Simulation summary

orthorhombic Ca3PbH2 in Cmcm, no. 63, (110) slab, film thickness 6.9 Å by HSE (remark: doubtful: it includes the strain energy of another functional's geometry) → surface energy 0.84 J m-2
hexagonal TiCrAlC in P-6m2, no. 187 by MACE-MPA-0 (machine-learned potential) → lowest optical phonon frequency at Γ (imaginary shown as negative) 97.25 cm^-1
V2NiSi2 in C2/m, (001) surface, 22.8 Å film by HSE (remark: doubtful: it includes the strain energy of another functional's geometry) → surface energy 2.72 J m-2
orthorhombic ZrCoSi in Pnma, no. 62, (100) slab, film thickness 9.6 Å by vdW-DF-cx → workfunction 4.50 eV
tetragonal ScZr2Ni2 in P4/mbm, no. 127 by MS0 → N(E) within ~0.2 eV of EF 0.955 states/eV per atom
Pt6NiZn2 in Fmmm by r²SCAN → N(E) within ~0.2 eV of EF 0.755 states/eV per atom, arithmetic mean of the Voigt and Reuss shear moduli 76.85 GPa, E_VRH 207.6 GPa, VRH Poisson's ratio 0.351, longitudinal sound velocity vl (polycrystalline) 4.358 km/s, polycrystalline shear wave velocity 2.089 km/s
Ti2AlC MAX phase in P63/mmc, no. 194, Ag incorporated on the Al sublattice (Ag_{Al}), 1 in every 8 substituted by r2SCAN+SOC → N(E) within ~0.4 eV of EF 0.455 states/eV per atom
tetragonal PuOs2Si2 in I4/mmm, no. 139 by rMS-RPBEl → N(E) within ~0.2 eV of EF 1.617 states/eV per atom, spin polarization near EF 64.77 %, largest local magnetic moment (spin contribution) 4.945 Bohr magnetons
monoclinic Ti8C3N4 in C2/m, no. 12, P incorporated on the C sublattice (P_{C}) (site 2 of 2), 1 in every 6 substituted by MACE-MPA-0 (machine-learned potential) → energy of substitution 1.27 eV
tetragonal AuSn3Sb2 in I4/mmm, no. 139, In incorporated on the Sn sublattice (In_{Sn}) (next to 4 Au and 2 Sb), 1 in every 15 substituted by r2SCAN+SOC → N(E) within ~0.4 eV of EF 0.443 states/eV per atom
monoclinic BaAs2O6 in C2/c, no. 15, Ge incorporated on the As sublattice (Ge_{As}) (6-fold site), 1 in every 8 substituted by r²SCAN → energy of substitution 0.69 eV
orthorhombic PtAuAg2 in Pmm2, no. 25, (110) slab, film thickness 6.9 Å by MACE-MPA-0 (machine-learned potential) → surface energy 0.87 J m-2
trigonal Sr3Fe2GaO9 in P-3m1, no. 164 by PBEsol+DMFT → largest long-lived d-shell local moment in the paramagnetic state 3.349 Bohr magnetons, maximum instantaneous local moment of a d shell 3.562 Bohr magnetons
tetragonal RuIr4 in I4/m, no. 87, (100) slab, film thickness 15.1 Å by r²SCAN → surface energy 3.55 J m-2
B3 BeTe by DD-r2SCANH → computed largest gap near EF 3.130 eV, computed gap between the highest occupied and lowest unoccupied levels 3.130 eV [observed: band gap 2.8 eV (indirect)]
quadruple perovskite CaCu3Mn4O12, Fe incorporated on the Mn sublattice (Fe_{Mn}), x_Fe = 12.5% by PBEsol+U → total spin magnetic moment of the cell 31 Bohr magnetons, largest local magnetic moment (spin contribution) 4.132 Bohr magnetons
orthorhombic CuTaNbSb3 in I212121, no. 24 by WC (remark: doubtful: it includes the strain energy of another functional's geometry) → CuNb2Sb3–CuTa2Sb3 mixing energy (P-4m2 endmembers as reference) -1.136 meV atom⁻¹
tetragonal WPt6Cu in P4/mmm, no. 123 by GGA-PBEsol → N(E) within ~0.4 eV of EF 0.715 states/eV per atom
YHfP2, (11-20)-oriented slab, ~8 Å thick, indexed on the ordered crystal's axes by GGA-PBEsol → workfunction 3.82 eV
orthorhombic La2Rh2Ga in Cmce, no. 64, (110) slab, film thickness 5.1 Å by r²SCAN → workfunction 3.13 eV
AgAuSn in F-43m, (110) surface, 13.6 Å film by mBEEF → workfunction 4.60 eV
rhombohedral Nb2PtAl3 in R-3m, no. 166 by HSE → bulk modulus 183 GPa
orthorhombic Au8AgIn2 in Immm, no. 71, (001) slab, film thickness 11.8 Å by r²SCAN → surface energy 0.90 J m-2
tetragonal Ta2Ir5RuSi4 in I4/mmm, no. 139 by GGA-PBEsol → polycrystalline shear wave velocity 2.920 km/s, elastic Debye temperature θD 406.2 K
tetragonal Cs2AlH4F in P4/mmm, no. 123 by DFT-LDA → C44 25.03 GPa, VRH Poisson's ratio 0.232, longitudinal sound velocity vl (polycrystalline) 3.843 km/s, polycrystalline shear wave velocity 2.270 km/s, elastic Debye temperature θD 285.9 K
cubic ScRhZn4 in F-43m, no. 216, neutral Zn-on-Rh antisite (Zn_{Rh}), 24-atom supercell, elemental reference states by GGA-PBEsol → E_form 2.84 eV
orthorhombic La2ZrScBiSb in Imm2, no. 44 by HSE → N(E) within ~0.4 eV of EF 0.988 states/eV per atom, La2Sc2BiSb–La2Zr2BiSb mixing energy (I4mm endmembers as reference) 27.56 meV atom⁻¹
tetragonal Au5Ag2Cu in I4/mmm, no. 139, (100) slab, film thickness 4.0 Å by HSE → computed energy band gap 0.00 eV
cubic RuPdAs in F-43m, no. 216 by optB86b-vdW → N(E) within ~0.4 eV of EF 0.554 states/eV per atom
orthorhombic NaPd3Ge2 in Imma, no. 74, Pt incorporated on the Pd sublattice (Pt_{Pd}) (site 2 of 2), 1 in every 18 substituted by HSE → energy of substitution -0.01 eV
tetragonal Hf4Ta4Te3Se in I4mm, no. 107 by rVV10 → volume per atom 23.2 Å3/atom
triclinic Cs2Hg3Sn2S8 in P-1, no. 2 by GGA-PBEsol → formation energy from the elements -0.57 eV per atom